{"compound": "m-HfO2", "system": "oxygen divacancy (V_O–V_O), charge -1, spin 1/2, on the O site with 4 Hf at a mean 2.20 Å and the O site with 4 Hf at a mean 2.20 Å, about Ci symmetry, nucleus: Hf with 7 O at 2.02 to 2.25 Å, 3.91 Å from the atom with the most spin, mean of 2 alike", "method": "DD-PBE0 on HSE06 geometries", "remark": "hardly checked against measurements for such a metal; the orbital term is left out, and may be large; the isotropic part lacks core polarization", "isotropic ¹⁷⁷Hf hyperfine coupling a [MHz]": 3.86, "axial ¹⁷⁷Hf hyperfine coupling b (A∥ = a + 2b) [MHz]": 0.14}
{"compound": "ordered Hf0.5Zr0.5O2", "space_group": "Pc", "system": "substitutional Ga on the Hf site, polar orthorhombic phase, Hf and Zr in alternate (001) planes, charge +1, spin 1, about C1 symmetry, nucleus: Hf with 7 O at 2.02 to 2.23 Å, 3.76 Å from the atom with the most spin", "method": "r2SCAN on HSE06 geometries", "remark": "a lower, rearranged state exists; the isotropic part lacks core polarization", "isotropic ¹⁷⁷Hf hyperfine coupling a [MHz]": -12.2, "axial ¹⁷⁷Hf hyperfine coupling b (A∥ = a + 2b) [MHz]": -0.30}